Calculated properties

| Formula | Symmetry | Method | Energy of mixing from SnSe2 and SnS2 in the R-3m structure [meV/atom] |
|---|---|---|---|
| SSeSn | No. 10 | SCAN+rVV10 | 6.300 |